According to DFT-r2SCAN, a neutral barium vacancy defect (VBa) in BaSi (space group #62) (32-atom cell) has a mean density of states in a window of roughly ±0.4 eV centred on E_F of 0.387 states/eV per atom. According to PET-MAD-S 1.6 (machine-learned potential), a neutral tungsten vacancy defect (VW) in W₂Ir₉Pt (space group #123) (48-atom cell, from the pure elements) has a formation energy E_f of 3.26 eV.